According to HSE06 (relaxed in HSE06), H interstitial in an amorphous In-Ti mixed oxide (In:Ti = 5:1 by moles of metal) (155-atom sample no. 2) (remark: a learned potential made the glass; the activation energy is too high, to judge by measurements on In-Ga-Zn oxides) has a long-range migration barrier from the deepest site (charge +1) of 1.59 eV.